Cs2CdHgCl6 (Fm-3m) by PET-MAD-S 1.6 (machine-learned potential) (remark: doubtful: the cell and its end members may not have kept one structure) -> energy of mixing from CsCdCl3 and CsHgCl3 in the Pm-3m structure 1.524 meV/atom
ordered Mg0.5Zn0.5O (P-6m2), substitutional nitrogen impurity at the oxygen site (N_O) (next to 3 Mg and 2 Zn), dopant: N, 6.25% by r²SCAN -> net spin moment of the cell 1 μB, largest spin moment on one atom 0.370 μB